{"formula": "NbHf₃O₈", "sg": "Pmm2", "xc": "DFT (PBE)", "a [angstrom]": 3.587, "cell length b [angstrom]": 7.162, "c lattice constant [angstrom]": 5.199}
{"formula": "NaKSe", "sg": "F4̄3m", "xc": "DFT (PBEsol)", "a [angstrom]": 7.242, "mass density [g cm⁻³]": 2.466, "avg. NN distance rNN [angstrom]": 3.136, "separation of the closest pair of atoms [angstrom]": 3.136}
{"formula": "HfZrGe2O8", "sg": "I-4", "xc": "DFT (PBE)", "a [angstrom]": 4.911, "c lattice constant [angstrom]": 10.65}
{"formula": "Sb₄SSe₃Te₂", "sg": "P1", "xc": "rev-vdW-DF2", "a [angstrom]": 4.119, "cell length b [angstrom]": 7.133, "c lattice constant [angstrom]": 9.940}
{"formula": "AgNiIn", "sg": "I4mm", "xc": "DFT (PBEsol)", "a [angstrom]": 3.156, "c lattice constant [angstrom]": 9.458, "mass density [g cm⁻³]": 9.919, "avg. NN distance rNN [angstrom]": 2.653, "separation of the closest pair of atoms [angstrom]": 2.628}
{"formula": "MgZnO2", "sg": "P3m1", "xc": "DFT (PBE)", "a [angstrom]": 3.300, "c lattice constant [angstrom]": 5.208, "mass density [g cm⁻³]": 4.114, "avg. NN distance rNN [angstrom]": 1.996, "separation of the closest pair of atoms [angstrom]": 1.985}
{"formula": "Mo₃WS₄Te₄", "sg": "P3m1", "case": "Se incorporated on the S sublattice (site 3 of 4), substitution level 1/16", "xc": "r²SCAN+rVV10", "a [angstrom]": 3.343, "c lattice constant [angstrom]": 26.84, "average nearest-neighbor distance at the 3-coordinate dopant site [angstrom]": 2.559, "lattice volume change on a per-atom basis [%]": 0.435}
{"formula": "VZn3", "sg": "Pm-3m", "case": "Cr substituting for V, 1 in 8", "xc": "DFT (PBEsol)", "a [angstrom]": 3.760, "average nearest-neighbor distance at the 12-coordinate dopant site [angstrom]": 2.647, "lattice volume change on a per-atom basis [%]": -0.462}
{"formula": "AuNi₇", "sg": "Fm3̄m", "xc": "DFT (PBEsol)", "a [angstrom]": 7.121}
{"formula": "α-GeTe", "sg": "R3m", "case": "Au incorporated on the Ge sublattice, biaxial ε∥ = -1.5% on (0001), doping level 1/16", "xc": "DFT (PBEsol)", "a [angstrom]": 4.100, "c lattice constant [angstrom]": 10.50, "average nearest-neighbor distance at the 6-coordinate dopant site [angstrom]": 2.922, "lattice volume change on a per-atom basis [%]": -1.195}
{"formula": "CuPtHf₂", "case": "film, in (110) orientation,, approximately 9 Å thick", "xc": "DFT (PBE)", "a [angstrom]": 4.680, "cell length b [angstrom]": 6.494, "avg. NN distance rNN [angstrom]": 2.736, "out-of-plane distance between the outermost atoms [angstrom]": 7.086}
{"formula": "CuPt-ordered In₀.₅Ga₀.₅As", "sg": "R3m", "case": "Pb incorporated on the In sublattice, substitution level 1/7", "xc": "DFT (PBEsol)", "a [angstrom]": 4.167, "c lattice constant [angstrom]": 20.66, "average nearest-neighbor distance at the 4-coordinate dopant site [angstrom]": 2.710, "lattice volume change on a per-atom basis [%]": 1.584}